When a Ga atom (bonded to 4 O; 3.89 Å from the defect) at an O vacancy (charge +2; the missing O was bonded to 3 Ga; nearest metals Ga at 1.9 Å, Ga at 2.2 Å, Ga at 2.3 Å, Ga at 3.0 Å and Ga at 3.5 Å) in amorphous Ga-Zn mixed oxide with a molar Ga-to-Zn ratio of 5:1 is calculated with LAK on r2SCAN geometries (remark: such values missed their lab check; a learned potential made the glass; the sign means little, as η is near 1), the gallium-71 quadrupolar coupling C_Q is 16.5 MHz. When a Ga atom (bonded to 4 O; 3.14 Å from the defect) at interstitial H (charge +1; as a hydroxyl; nearest metals Ga at 2.3 Å, Ga at 2.6 Å, Ga at 2.7 Å, Ga at 3.1 Å and Ga at 3.3 Å) in amorphous Ga-Zn mixed oxide with a molar Ga-to-Zn ratio of 2:1 is calculated with HSE06 on r2SCAN geometries (remark: such values missed their lab check; a learned potential made the glass; includes a lasting rearrangement of the glass), the gallium-71 quadrupolar coupling C_Q is 17.5 MHz. We ran HSE06 on r2SCAN geometries on a Ga atom (bonded to 4 O at 1.81 to 1.88 Å) in amorphous phase of In-Ga-Zn-O with 3:2:1 cation stoichiometry (pristine, quenched model 3) (remark: such values missed their lab check; a learned potential made the glass; the sign means little, as η is near 1) and found that its gallium-71 quadrupolar coupling C_Q is -12.7 MHz. When a Ga atom (bonded to 5 O at 1.84 to 2.07 Å) in amorphous In-Ga-Zn oxide (In:Ga:Zn = 1:4:1) (defect-free, quenched sample 3) is calculated with r2SCAN (remark: such values missed their lab check; a learned potential made the glass; the sign means little, as η is near 1), the gallium-71 quadrupolar coupling C_Q is -9.7 MHz and the ηQ is 0.98.